Calculated properties

crystal	space group	method	result
GdAsS	Pnma	DFT (r2SCAN)	bulk modulus 85 GPa
AgTaS3	Cmcm	r2SCAN+rVV10	net magnetic moment 0.00 μB per atom